Relaxed structures from a DFT study of a free-standing (001) film of 6 cation layers cut from polar orthorhombic (Pca21) ZrO2; polar axis c, with 2 H2O taken up on each face per 27 Å² cell, faces named by its polarization as cut

They can include metastable forms, forms that only their symmetry keeps from distorting, and reference structures, such as a clean host or a free molecule. Many lattices were held, and may come from another functional. Learned potentials proposed many of the starting structures, and made any amorphous part.

A film (8 H, 28 O and 12 Zr atoms), relaxed in r2SCAN+rVV10:
48
Lattice="5.0622 0 0 0 5.2732 0 0 0 31.2" pbc="T T F"
H 2.494 0.36 7.011
H 2.583 2.998 7.01
O 2.195 0.721 7.849
O 2.881 3.357 7.849
H 0.936 1.86 7.984
H 4.139 4.496 7.985
O 0.318 2.569 8.262
O 4.757 5.206 8.263
Zr 3.677 1.649 9.157
Zr 1.398 4.285 9.157
O 2.704 0.074 10.299
O 2.37 2.71 10.298
O 4.922 1.271 10.762
O 0.154 3.907 10.763
Zr 1.099 2.39 11.922
Zr 3.976 5.027 11.922
O 2.528 1.16 12.897
O 2.546 3.797 12.897
O 0.011 0.962 13.315
O 0.001 3.598 13.315
Zr 3.612 2.37 14.283
Zr 1.462 5.007 14.283
O 2.79 0.756 15.421
O 2.283 3.392 15.421
O 4.823 2.2 15.957
O 0.25 4.837 15.957
Zr 3.998 0.601 17.099
Zr 1.074 3.238 17.099
O 2.52 1.987 18.037
O 2.551 4.623 18.037
O 0.019 1.827 18.5
O 5.052 4.464 18.5
Zr 1.47 0.574 19.437
Zr 3.601 3.211 19.437
O 2.841 1.563 20.553
O 2.228 4.199 20.552
O 0.303 0.482 21.154
O 4.767 3.118 21.154
Zr 4.002 1.488 22.267
Zr 1.067 4.124 22.267
O 2.395 0.362 23.153
O 2.675 2.999 23.153
H 2.124 2.445 23.73
O 0.219 2.587 23.676
H 2.945 5.081 23.729
O 4.851 5.224 23.676
H 0.375 0.522 24.189
H 4.695 3.159 24.19

A film (8 H, 28 O and 12 Zr atoms), relaxed in r2SCAN+rVV10:
48
Lattice="5.0622 0 0 0 5.2732 0 0 0 31.2" pbc="T T F"
H 2.521 2.897 6.98
H 4.957 2.73 7.415
H 1.378 1.107 7.834
O 2.883 3.114 7.843
O 2.127 0.475 7.924
H 4.03 4.361 7.999
O 0.295 2.383 8.221
O 4.709 5.009 8.279
Zr 3.6 1.413 9.161
Zr 1.394 4.117 9.171
O 2.318 2.51 10.284
O 2.708 5.132 10.347
O 4.889 1.139 10.77
O 0.171 3.779 10.798
Zr 1.081 2.24 11.938
Zr 3.983 4.88 11.958
O 2.521 1.008 12.913
O 2.543 3.639 12.908
O 0.011 0.83 13.34
O 5.057 3.462 13.347
Zr 3.601 2.227 14.301
Zr 1.463 4.863 14.3
O 2.811 0.6 15.432
O 2.255 3.238 15.432
O 4.791 2.109 15.996
O 0.275 4.746 15.995
Zr 3.997 0.493 17.128
Zr 1.068 3.129 17.128
O 2.517 1.874 18.058
O 2.548 4.511 18.059
O 0.02 1.724 18.532
O 5.045 4.361 18.531
Zr 1.468 0.466 19.462
Zr 3.597 3.103 19.462
O 2.852 1.445 20.572
O 2.213 4.081 20.571
O 0.316 0.391 21.188
O 4.75 3.027 21.188
Zr 4.001 1.386 22.295
Zr 1.065 4.022 22.295
O 2.396 0.255 23.178
O 2.67 2.892 23.179
O 0.217 2.486 23.705
O 4.849 5.123 23.706
H 2.118 2.339 23.755
H 2.948 4.975 23.755
H 0.372 0.421 24.219
H 4.695 3.058 24.22

A film (8 H, 28 O and 12 Zr atoms), relaxed in r2SCAN+rVV10:
48
Lattice="5.0622 0 0 0 5.2732 0 0 0 31" pbc="T T F"
H 2.468 1.072 7.004
H 4.983 1.077 7.281
O 2.919 0.791 7.805
H 1.339 2.787 7.78
O 2.078 3.41 7.948
H 3.986 4.722 7.876
O 0.338 1.41 8.084
O 4.655 4.081 8.196
Zr 3.659 2.412 9.116
Zr 1.36 5.008 9.153
O 2.407 1.161 10.336
O 2.715 3.822 10.411
O 4.857 1.911 10.636
O 0.289 4.551 10.752
Zr 3.775 0.194 11.739
Zr 1.268 2.819 11.767
O 2.595 1.727 12.927
O 2.536 4.365 12.982
O 0.022 1.123 13.07
O 0.044 3.743 13.135
Zr 1.241 0.041 14.308
Zr 3.814 2.685 14.31
O 2.549 1.098 15.521
O 2.526 3.732 15.548
O 0 1.66 15.603
O 0.012 4.302 15.629
Zr 3.776 0.079 16.845
Zr 1.268 2.717 16.848
O 5.053 1.082 18.142
O 2.543 1.652 18.08
O 2.512 4.29 18.091
O 0.001 3.717 18.153
Zr 1.244 0.023 19.386
Zr 3.798 2.659 19.386
O 2.463 1.096 20.635
O 2.586 3.732 20.641
O 4.994 1.655 20.717
O 0.054 4.292 20.722
Zr 3.752 0.078 21.929
Zr 1.291 2.716 21.93
O 2.85 1.818 23.035
O 2.193 4.455 23.037
O 0.305 0.939 23.145
O 4.738 3.575 23.147
H 3.522 2.513 23.249
H 1.521 5.15 23.251
H 0.027 1.297 23.993
H 5.014 3.932 23.996
